- rhombohedral ScTi<sub>2</sub>Co<sub>9</sub> (space group R-3m, No. 166): r2SCAN + SOC MCA constant 0.90 MJ/m³, magnetic anisotropy energy (MAE) 0.095 meV per magnetic atom, μ₀H_K 2.6 T, hardness parameter κ 1.23, upper bound on (BH)_max 150 kJ/m³, spin-only saturation magnetization μ₀M_s 0.87 T
- rutile FeF<sub>2</sub>: hybrid DFT (HSE06) theoretical band gap 3.62 eV
- C15H14N2O2S (space group P-1): r2SCAN+rVV10 EFG tensor eigenvalue V<sub>zz</sub> for S 20.4 ×10²¹ V/m², η<sub>Q</sub>(S) 0.80, unsigned quadrupole coupling constant (QCC) of S 34.2 MHz, S NQR frequency ν<sub>NQR</sub> (highest line) 18.9 MHz
- BaPd3As (space group P4/nmm): DFT (r2SCAN) EFG tensor eigenvalue V<sub>zz</sub> for Ba -3.69 ×10²¹ V/m², η<sub>Q</sub>(Ba) 0.00, unsigned quadrupole coupling constant (QCC) of Ba 21.0 MHz, Ba NQR frequency ν<sub>NQR</sub> (highest line) 10.5 MHz, EFG tensor eigenvalue V<sub>zz</sub> for As 2.46 ×10²¹ V/m², η<sub>Q</sub>(As) 0.00
- ScPtAlSi (space group C2/m): DFT (r2SCAN) colour parameter L* 77, colour parameter a* 3, yellowness (b*) 1, C* (CIELAB color) 3
- cubic Ca<sub>3</sub>GaN (space group Pm-3m, No. 221): DFT (r2SCAN) position of the reflectivity dip 460 nm, reflectivity at the bottom of the spectral dip 15 %
- hexagonal Co<sub>3</sub>Ni (space group P6<sub>3</sub>/mmc, No. 194): DFT (r2SCAN) optical dielectric constant (real part, 633 nm) -13, imaginary part of the dielectric function at 633 nm 38
- CaPd4Au8 (space group I4/mmm): DFT (r2SCAN) closest Pd–Au contact distance 2.70 angstrom, closest Ca–Au contact distance 3.10 angstrom
- tetragonal HfPt<sub>2</sub>Cu (space group I4/mmm, No. 139): DFT (r2SCAN) formation energy -0.92 eV atom⁻¹
- triclinic C<sub>22</sub>H<sub>28</sub>I<sub>2</sub>N<sub>4</sub>Ni (space group P-1, No. 2): r2SCAN+rVV10 atomic volume 10.2 Å³ per atom
- trigonal GdHICl (space group P-3m1, No. 164): r2SCAN+rVV10 total magnetic moment per atom 0.00 μB/atom
- orthorhombic LaYPdZn (space group Amm2, No. 38): DFT (r2SCAN) EFG tensor eigenvalue V<sub>zz</sub> for Pd -11.2 ×10²¹ V/m², η<sub>Q</sub>(Pd) 0.45, unsigned quadrupole coupling constant (QCC) of Pd 179 MHz, Pd NQR frequency ν<sub>NQR</sub> (highest line) 51.8 MHz, EFG tensor eigenvalue V<sub>zz</sub> for Zn 3.59 ×10²¹ V/m², η<sub>Q</sub>(Zn) 0.16
- tetragonal Na<sub>3</sub>CuBr<sub>4</sub> (space group I-42m, No. 121): r2SCAN+rVV10 shifted to the HSE06 gap absorption threshold for vertical transitions at α = 1 μm⁻¹ 3.64 eV, theoretical absorption onset relative to the band gap 0.06 eV, absorption threshold for vertical transitions at α = 10 μm⁻¹ 5.43 eV, absorption coefficient at 589 nm from direct transitions 0.00 per μm, maximum theoretical PV efficiency for a 0.5-micrometer-thick absorber (direct absorption only) 0.7 %
- monoclinic Ba<sub>3</sub>Zn<sub>2</sub>Ge<sub>2</sub> (space group C2/m, No. 12): DFT (r2SCAN) ε″ (interband, 0.5 eV) 26, ε″ (interband, 0.75 eV) 20, ε″ (interband, 1 eV) 15, ε″ (interband, 1.25 eV) 13, ε″ (interband, 1.5 eV) 15, ε″ (interband, 2 eV) 14
- cubic Sc<sub>6</sub>Al<sub>2</sub>C (space group Fm-3m, No. 225): DFT (r2SCAN) closest Sc–C contact distance 2.20 angstrom, closest Sc–Al contact distance 3.17 angstrom
- orthorhombic Sc<sub>6</sub>TiIn<sub>5</sub> (space group Cmmm, No. 65): DFT (r2SCAN) elastic constant C<sub>44</sub> 64.5 GPa, elastic constant C<sub>55</sub> 67.7 GPa, elastic constant C<sub>66</sub> 15.7 GPa